Computed values

Within r²SCAN+D4, Al1 Bi1 Te1 (space group No. 156) is found to have a formation energy per atom of -0.25 eV per atom.

Al1 Lu2 Re1 (space group No. 225) was studied in r2SCAN meta-GGA, where its formation energy per atom equals -0.16 eV per atom.

Cu8 P1 (space group No. 63) was studied in r2SCAN meta-GGA, where its formation energy per atom equals 0.01 eV per atom.

skippenite (Bi$_{2}$TeSe$_{2}$) (space group No. 166) was studied in r²SCAN+D3, where its formation energy per atom equals -0.35 eV per atom. Experimentally, it has a formation enthalpy of -128 kJ/mol, or -0.265 eV/atom.

Ca1 P1 (space group No. 225) was studied in DFT (PBEsol), where its formation energy per atom equals -0.69 eV per atom.

Bi1 Pd2 Te3 (space group No. 156) was studied in r²SCAN+rVV10, where its formation energy per atom equals -0.33 eV per atom.

Ag2 Ca3 Li1 P3 (space group No. 38) was studied in r2SCAN meta-GGA, where its formation energy per atom equals -0.99 eV per atom.

Nb3 Os1 (space group No. 225) was studied in r2SCAN meta-GGA, where its formation energy per atom equals -0.29 eV per atom.

Within r2SCAN meta-GGA, K1 Na1 S2 Te1 (space group No. 31) is found to have a formation energy per atom of -0.85 eV per atom.

Within r²SCAN+rVV10, Cs2 Si1 Te3 (space group No. 12) is found to have a formation energy per atom of -0.84 eV per atom.

Mg2 P2 Zn1 (space group No. 156) was studied in HSE06 hybrid DFT, where its formation energy per atom equals -0.61 eV per atom.

Ba1 P2 Rh2 (space group No. 139) was studied in optB86b-vdW, where its formation energy per atom equals -1.00 eV per atom.

Al1 Na1 P2 S6 (space group No. 163) was studied in r²SCAN+rVV10, where its formation energy per atom equals -0.75 eV per atom.

Within r2SCAN meta-GGA, Li3BrCl2 (space group P-3m1) is found to have a formation energy per atom of -1.95 eV per atom.

SrHgF4 (space group I4/mcm) was studied in DFT (PBEsol), where its formation energy per atom equals -2.68 eV per atom.

alpha-BaZr(PO$_{4}$)$_{2}$ (space group No. 12) was studied in r2SCAN meta-GGA, where its formation energy per atom equals -3.08 eV per atom.

B2 Hg1 Li2 (space group No. 194) was studied in r²SCAN+rVV10, where its formation energy per atom equals -0.21 eV per atom.

Within r2SCAN meta-GGA, Pa1 Re2 (space group No. 141) is found to have a formation energy per atom of -0.18 eV per atom.

Within r2SCAN meta-GGA, Pa2Co (space group I4/mcm) is found to have a formation energy per atom of -0.14 eV per atom.

C6 K2 Te1 (space group No. 164) was studied in r²SCAN+rVV10, where its formation energy per atom equals -0.27 eV per atom.

Within r2SCAN meta-GGA, fluorite-type RaF$_{2}$ is found to have a formation energy per atom of -4.07 eV per atom.

Within r2SCAN meta-GGA, In1 Li2 O4 Tl1 (space group No. 119) is found to have a formation energy per atom of -1.58 eV per atom.

S4 Y1 Zr2 (space group No. 12) was studied in r2SCAN meta-GGA, where its formation energy per atom equals -2.00 eV per atom.

Nd4 O9 Se5 Ti4 (space group No. 123) was studied in r2SCAN meta-GGA, where its formation energy per atom equals -2.91 eV per atom.